First-principles data

Formula & System & Method & Remark & Passivation reaction energy (negative if exothermic) exchanging atoms with graphite and H2 molecules (Fermi level at mid-gap of 4H-SiC) [eV] & ΔEr of passivation by CH4 releasing 1/2 H2 (ΔEr < 0 exothermic), EF = midgap of 4H-SiC [eV] \\
\hline
C3≡Si• + CH3 near the polar-face SiO2/4H-SiC interface & depth 0.8 Å in the 4H-SiC, SiO2 on Si-face (0001), interface 1 & HSE06 & one site in one model; the site was built around H, so may be tight; a lower structure may be missing; its depth differs with its charge; not checked against measurements & -0.31 & 1.06 \\